Calculated properties

With DFT (PBEsol), we obtain for ZnSiAs$_2$ [R3m, no. 160] (remark: doubtful) an electrical resistivity at 300 K of 76.5 μΩ·cm.
Calculations on InGeTe2 [R-3m] (-1.5% biaxial strain in the (0001) plane) with DFT (PBEsol) yield an electrical resistivity at 300 K of 34.2 μΩ·cm.
Calculations on MoNiCu$_2$ [P4mm, no. 99] with DFT (r2SCAN) yield an electrical resistivity at 300 K of 20.1 μΩ·cm.
With DFT (PBEsol), we obtain for MgCuPtAl [F-43m] an electrical resistivity at 300 K of 7.0 μΩ·cm.
Calculations on Ti$_4$ZnC$_2$S [P$\bar{6}$m2, no. 187] with DFT (PBEsol) yield an electrical resistivity at 300 K of 34.9 μΩ·cm.
With DFT (r2SCAN), we obtain for CaYNi2As2 [P-3m1] an electrical resistivity at 300 K of 16.5 μΩ·cm.
Calculations on HfW$_2$N$_2$ [Immm, no. 71] with DFT (r2SCAN) yield an electrical resistivity at 300 K of 31.2 μΩ·cm.
With DFT (PBEsol), we obtain for LaYSnSe [R3m, no. 160] an electrical resistivity at 300 K of 63.0 μΩ·cm.
With DFT (r2SCAN), we obtain for NbIn [P2$_1$/m, no. 11] an electrical resistivity at 300 K of 24.7 μΩ·cm.
Calculations on Mg$_2$Ge [P$\bar{6}$2m, no. 189] with DFT (r2SCAN) yield an electrical resistivity at 300 K of 47.1 μΩ·cm.
With DFT (r2SCAN), we obtain for MgAg6Al [P-6m2] an electrical resistivity at 300 K of 6.6 μΩ·cm.
Calculations on Pt$_4$AuCu [P4/mmm, no. 123] with DFT (r2SCAN) yield an electrical resistivity at 300 K of 13.3 μΩ·cm.